According to ωB97M-V/C-PCM//B3LYP-D4, the NH₃-assisted Ge-Si hydrolysis step in aqueous etching of SiGe (modeled by the Ge(SiH₃)₂(OH)-SiH₃ cluster) (3 additional explicit waters, etchant concentration 1 mol/L, direct mechanism with no adduct formation, alternative to the lowest-energy path located) (remark: this method missed its lab check; rough, as a constrained structure stands in for a saddle; ωB97M-V's barriers for Ge and SiGe are far above those from measured etch rates) has a Gibbs free energy barrier at 25 °C (largest rise from the reactants or any preceding minimum) of 130.1 kJ mol⁻¹. At the r2SCAN-D4/SMD//B3LYP-D4 level, Si–N bond cleavage in Si(NH₂)₂(OH)-N(SiH₃)₂ (a silicon nitride cluster model) by HF₂⁻ with NH₄⁺ in aqueous solution (3 more waters included explicitly, 1 mol dm⁻³ etchant with its components already associated, proceeds associatively) (remark: this method missed its lab check; probably overstates the barrier, as another protonated group would leave first; another path, with a much lower barrier, may be taken instead; ωB97M-V's Si-N barriers are far below those from measured etch rates) shows a Gibbs free energy barrier at 25 °C (largest rise from the reactants or any preceding minimum) of 71.9 kJ mol⁻¹ and a common logarithm of the transition-state theory (TST) rate per bond per second with 1 molar pre-associated etchant at 25 °C of 0.2. At the LC-ωPBE-D3(BJ)/SMD//B3LYP-D4 level, the wet-chemical oxidation by H₂SO₅ of the Si-C bond of Si(OH)F₂-CH₂SiH₃, a molecular cluster representing SiC or SiCO, in water (+3 explicit H2O, [preassociated etchant] = 1 M, stepwise oxidation) (remark: this method missed its lab check) shows a Gibbs free energy barrier at 25 °C (largest rise from the reactants or any preceding minimum) of 151.8 kJ mol⁻¹ and a common logarithm of the transition-state theory (TST) rate per bond per second with 1 molar pre-associated etchant at 25 °C of -13.8. According to LC-ωPBE-D3(BJ)/SMD//B3LYP-D4, the aqueous-phase HCl attack that cleaves the Hf–O bond of the Hf-silicate model cluster HfF₃-OSi(OH)₃ (+3 explicit H2O, 1 M etchant in already associated form, alternative to the lowest route found, entering ligand binds the metal first) (remark: this method missed its lab check; the metal has fewer neighbors than in many solids, so may react far more easily than its film; the metal may hold too few waters; ωB97M-V's barriers on metals are below measured ones; forms with a further bridge, which can be much lower, were left out) has a Gibbs free energy barrier at 25 °C (largest rise from the reactants or any preceding minimum) of 46.6 kJ mol⁻¹. According to r2SCAN-D4/SMD//B3LYP-D4, Ti-O bond scission by aqueous HF₂⁻ in Ti(OH)₃-OSi(OH)₃ (a model cluster for Ti silicate) (microsolvated by 3 extra waters, 1 mol/L etchant, metal binds the entering ligand first) (remark: this method missed its lab check; the metal has fewer neighbors than in many solids, so may react far more easily than its film; the metal may hold too few waters; ωB97M-V's barriers on metals are below measured ones; forms with a further bridge, which can be much lower, were left out) has a Gibbs free energy barrier at 25 °C (largest rise from the reactants or any preceding minimum) of 32.7 kJ mol⁻¹ and a log10 k (Eyring, per bond, k in s⁻¹, 25 °C, 1 M etchant) of 7.1. At the r2SCAN-D4/SMD//B3LYP-D4 level, the oxidation of the Si-C bond in the SiC-or-SiCO model cluster Si(OH)F₂-CH₂SiH₃ by H₂O₂ in the presence of F⁻ in water (+3 explicit H2O, [preassociated etchant] = 1 M, stepwise oxidation) (remark: this method missed its lab check) shows a Gibbs free energy barrier at 25 °C (largest rise from the reactants or any preceding minimum) of 82.0 kJ mol⁻¹ and a common logarithm of the transition-state theory (TST) rate per bond per second with 1 molar pre-associated etchant at 25 °C of -1.6. According to PBE0-D3(BJ)/SMD//B3LYP-D4, the aqueous oxidation of the Ge-H bond of Ge(GeH3)F2-H (a cluster model of germanium) by peracetic acid (3 further explicit waters, etchant at 1 mol/L, multistep oxidation) (remark: this method missed its lab check; ωB97M-V's barriers for Ge and SiGe are far above those from measured etch rates) has a Gibbs free energy barrier at 25 °C (largest rise from the reactants or any preceding minimum) of 105.7 kJ mol⁻¹ and a log10 k (Eyring, per bond, k in s⁻¹, 25 °C, 1 M etchant) of -5.7. At the LC-ωPBE-D3(BJ)/SMD//B3LYP-D4 level, the aqueous wet-etch step cleaving the Ti-N bond of Ti(OH)₃-NHTi(OH)₃ with HO₂⁻ as an intact O-O-bonded species, Ti(OH)₃-NHTi(OH)₃ representing the oxidised surface of Ti nitride (microsolvated by 3 additional H2O, etchant at 1 M, associative route (new group binds the metal first), not the lowest identified) (remark: this method missed its lab check; the metal has fewer neighbors than in many solids, so may react far more easily than its film; the metal may hold too few waters; ωB97M-V's barriers on metals are below measured ones; forms with a further bridge, which can be much lower, were left out) shows a Gibbs free energy barrier at 25 °C (largest rise from the reactants or any preceding minimum) of 32.3 kJ mol⁻¹. According to ωB97M-V/C-PCM//B3LYP-D4, the aqueous cleavage of the B-N bond of B(NH2)(OH)-NHB(NH2)2 (a cluster model of boron nitride) by H3PO4 (3 further explicit waters, etchant at 1 mol/L, associative path) (remark: this method missed its lab check; probably overstates the barrier, as another protonated group would leave first) has a Gibbs free energy barrier at 25 °C (largest rise from the reactants or any preceding minimum) of 43.5 kJ mol⁻¹ and a log10 k (Eyring, per bond, k in s⁻¹, 25 °C, 1 M etchant) of 5.2. At the ωB97M-V/C-PCM//B3LYP-D4 level, the aqueous cleavage of the Si-Si bond of Si(OH)F-Si on an edge of a ten-atom cage cut from silicon and capped with H, as on a (100) face (a cluster model of silicon) by F⁻ with NH4⁺ (3 further explicit waters, etchant at 1 mol/L, its parts already together, associative path) (remark: this method missed its lab check) shows a Gibbs free energy barrier at 25 °C (largest rise from the reactants or any preceding minimum) of 25.9 kJ mol⁻¹ and a common logarithm of the transition-state theory (TST) rate per bond per second with 1 molar pre-associated etchant at 25 °C of 8.3. According to LC-ωPBE-D3(BJ)/SMD//B3LYP-D4, In(OH)₂(H₂O)–AsH₂ + H2O (aqueous In–As cleavage, InAs cluster model) (model with 4 extra explicit waters, bond hydrolysis in pure water) (remark: this method missed its lab check; the metal has fewer neighbors than in many solids, so may react far more easily than its film; the metal may hold too few waters; ωB97M-V's barriers on metals are below measured ones) has a Gibbs free energy barrier at 25 °C (largest rise from the reactants or any preceding minimum) of 83.4 kJ mol⁻¹ and a log10 k (Eyring, per bond, k in s⁻¹, 25 °C, pure water) of -1.8. At the r2SCAN-D4/SMD//B3LYP-D4 level, OH⁻ attack on a Ge(SiH₃)₂F-SiH₃ cluster representing SiGe with Ge–Si bond rupture in aqueous medium (with 3 extra explicit water molecules and 1 M etchant, via an associative route) (remark: this method missed its lab check; ωB97M-V's barriers for Ge and SiGe are far above those from measured etch rates) shows a Gibbs free energy barrier at 25 °C (largest rise from the reactants or any preceding minimum) of 108.3 kJ mol⁻¹ and a log10 k (Eyring, per bond, k in s⁻¹, 25 °C, 1 M etchant) of -6.2. According to r2SCAN-D4/SMD//B3LYP-D4, the breaking of the Mo-O bond in a cluster model of MoO₃, MoO₂(OH)-OMoO₂OH, on reaction with HF in the aqueous phase (microsolvated by 3 extra waters, 1 mol/L etchant, metal binds the entering ligand first) (remark: this method missed its lab check; the metal has fewer neighbors than in many solids, so may react far more easily than its film; the metal may hold too few waters; ωB97M-V's barriers on metals are below measured ones; forms with a further bridge, which can be much lower, were left out) has a Gibbs free energy barrier at 25 °C (largest rise from the reactants or any preceding minimum) of 28.7 kJ mol⁻¹ and a log10 k (Eyring, per bond, k in s⁻¹, 25 °C, 1 M etchant) of 7.8. At the ωB97M-V/C-PCM//B3LYP-D4 level, the aqueous reaction in which H₂O₂ oxidizes the germanium cluster model Ge(GeH₃)(OH)₂-H at its Ge–H bond (stepwise oxidative pathway, 1 M etchant, 3 added explicit waters) (remark: this method missed its lab check; ωB97M-V's barriers for Ge and SiGe are far above those from measured etch rates) shows a Gibbs free energy barrier at 25 °C (largest rise from the reactants or any preceding minimum) of 142.1 kJ mol⁻¹ and a log10 k (Eyring, per bond, k in s⁻¹, 25 °C, 1 M etchant) of -12.1. At the PBE0-D3(BJ)/SMD//B3LYP-D4 level, the oxidation of the Si-Ge bond of SiH₂(OH)-GeH₃, a molecular model of SiGe, by CH₃C(O)OOH with HF in aqueous solution (3 further explicit waters, etchant at 1 mol/L, its parts already together, a second alternative to the lowest path found, multistep oxidation) (remark: this method missed its lab check; ωB97M-V's barriers for Ge and SiGe are far above those from measured etch rates) shows a Gibbs free energy barrier at 25 °C (largest rise from the reactants or any preceding minimum) of 77.2 kJ mol⁻¹. According to PBE0-D3(BJ)/SMD//B3LYP-D4, Si–O scission by H₂F₃⁻(aq) at the Si(OH)₂-O linkage of the ring cluster Si(OH)₂O(SiH₂O) representing strained SiO₂ (with 3 extra explicit water molecules and 1 M etchant, via an associative route) (remark: this method missed its lab check) has a Gibbs free energy barrier at 25 °C (largest rise from the reactants or any preceding minimum) of 24.8 kJ mol⁻¹ and a log10 k (Eyring, per bond, k in s⁻¹, 25 °C, 1 M etchant) of 8.4. At the r2SCAN-D4/SMD//B3LYP-D4 level, H₂O₂-mediated cleavage of the Sn–N bond in aqueous solution (O–O bond preserved, oxidised tin nitride surface modelled as a Sn(OH)₃-NHSn(OH)₃ cluster) (microsolvated by 3 additional H2O, etchant at 1 M, associative route (new group binds the metal first), not the lowest identified) (remark: this method missed its lab check; rough, as a constrained structure stands in for a saddle; the metal has fewer neighbors than in many solids, so may react far more easily than its film; the metal may hold too few waters; ωB97M-V's barriers on metals are below measured ones; forms with a further bridge, which can be much lower, were left out) shows a Gibbs free energy barrier at 25 °C (largest rise from the reactants or any preceding minimum) of 67.9 kJ mol⁻¹. At the LC-ωPBE-D3(BJ)/SMD//B3LYP-D4 level, the aqueous cleavage of the Si-Si bond of SiH(OSiH3)2-SiH3 (a cluster model of silicon's native oxide) by acid hydrolysis with H3O⁺ (microsolvated by 3 additional H2O, c(etchant) = 1 mol/L, direct path without an adduct) (remark: this method missed its lab check; probably too high, as the hydronium must stay beside the bond) shows a Gibbs free energy barrier at 25 °C (largest rise from the reactants or any preceding minimum) of 168.9 kJ mol⁻¹ and a log10 k (Eyring, per bond, k in s⁻¹, 25 °C, 1 M etchant) of -16.8. At the ωB97M-V/C-PCM//B3LYP-D4 level, HF₂⁻ attack on a Zr(OH)F₂-OZr(OH)₃ cluster representing ZrO₂ with Zr–O bond rupture in aqueous medium (microsolvated by 3 extra waters, 1 mol/L etchant, metal binds the entering ligand first) (remark: this method missed its lab check; the metal has fewer neighbors than in many solids, so may react far more easily than its film; the metal may hold too few waters; ωB97M-V's barriers on metals are below measured ones; forms with a further bridge, which can be much lower, were left out) shows a Gibbs free energy barrier at 25 °C (largest rise from the reactants or any preceding minimum) of 43.1 kJ mol⁻¹ and a log10 k (Eyring, per bond, k in s⁻¹, 25 °C, 1 M etchant) of 5.2. According to ωB97M-V/SMD//B3LYP-D4, the aqueous cleavage of the Si-O bond of Si(OH)3-OSi(OH)3 (a cluster model of SiO2) by HF (4 further explicit waters, etchant at 1 mol/L, associative path) (remark: this method missed its lab check) has a Gibbs free energy barrier at 25 °C (largest rise from the reactants or any preceding minimum) of 56.8 kJ mol⁻¹, a log10 k (Eyring, per bond, k in s⁻¹, 25 °C, 1 M etchant) of 2.8 and a log_10 of the per-bond second-order Eyring rate constant (M⁻¹ s⁻¹) at 25 °C in the dilute limit of 2.8. According to r2SCAN-D4/SMD//B3LYP-D4, HF₂⁻ attack on a Sn(OH)₃-OSn(OH)₃ cluster representing SnO₂ with Sn–O bond rupture in aqueous medium (microsolvated by 4 additional H2O, etchant at 1 M, associative route (new group binds the metal first), not the lowest identified) (remark: this method missed its lab check; the metal has fewer neighbors than in many solids, so may react far more easily than its film; the metal may hold too few waters; ωB97M-V's barriers on metals are below measured ones; forms with a further bridge, which can be much lower, were left out) has a Gibbs free energy barrier at 25 °C (largest rise from the reactants or any preceding minimum) of 60.2 kJ mol⁻¹. At the r2SCAN-D4/SMD//B3LYP-D4 level, aq. HO₂⁻ oxidation of GeHF₂-SiH₃ (Ge-Si bond, cluster model for SiGe) (stepwise oxidative pathway, 1 M etchant, 3 added explicit waters) (remark: this method missed its lab check; counts from a minimum that may not be reached; ωB97M-V's barriers for Ge and SiGe are far above those from measured etch rates) shows a Gibbs energy of activation at 25 °C taken as the largest increase from the reactants or any preceding minimum on or off the reaction path of 59.9 kJ mol⁻¹ and a log10 k (Eyring, per bond, k in s⁻¹, 25 °C, 1 M etchant) of 2.3. At the ωB97M-V/SMD//B3LYP-D4 level, the breaking of the Ge-Si bond in a cluster model of SiGe, Ge(SiH₃)(OH)F-SiH₃, on reaction with HF in the aqueous phase (with 3 extra explicit water molecules and 1 M etchant, via an associative route) (remark: this method missed its lab check; ωB97M-V's barriers for Ge and SiGe are far above those from measured etch rates) shows a Gibbs free energy barrier at 25 °C (largest rise from the reactants or any preceding minimum) of 158.1 kJ mol⁻¹, a log10 k (Eyring, per bond, k in s⁻¹, 25 °C, 1 M etchant) of -14.9 and a log_10 of the per-bond second-order Eyring rate constant (M⁻¹ s⁻¹) at 25 °C in the dilute limit of -14.9. According to r2SCAN-D4/SMD//B3LYP-D4, the breaking of the Ti-O bond in a cluster model of TiO₂, Ti(OH)₃-OTi(OH)₃, on reaction with H₃PO₄ in the aqueous phase (microsolvated by 2 additional H2O, etchant at 1 M, associative route (new group binds the metal first), not the lowest identified) (remark: this method missed its lab check; the metal has fewer neighbors than in many solids, so may react far more easily than its film; the metal may hold too few waters; ωB97M-V's barriers on metals are below measured ones; forms with a further bridge, which can be much lower, were left out) has a Gibbs free energy barrier at 25 °C (largest rise from the reactants or any preceding minimum) of 63.4 kJ mol⁻¹.